| Compound | Space group | System | Functional | Remark | Acceptor ionisation energy (EA − EV) [eV] | Ionisation energy of the defect's deepest level with respect to the closer band edge [eV] |
|---|---|---|---|---|---|---|
| MoS2 | P63/mmc | Si on S's site | r2SCAN+rVV10, against HSE06's band edges | relaxed again to a volume 9% larger than its try's | 0.26 | 0.35 |